PET-OMAD-S (machine-learned potential) gives Pd2CuSn4 in R-3m (remark: without LO-TO splitting) a maximum zone-center phonon frequency (no LO-TO splitting) of 224 cm^-1.
DFT (r2SCAN) gives Ga2Al3N5 in R3m (at 6 gigapascals) (remark: without LO-TO splitting) a maximum zone-center phonon frequency (no LO-TO splitting) of 879 cm^-1.